First-principles data

We ran LDA on Ag<sub>2</sub>In (space group P-62m) (remark: doubtful: the k-mesh, or the interpolation on it, may be too coarse) and found that its density of states within about 0.4 eV of the Fermi energy is 0.294 states/eV per atom.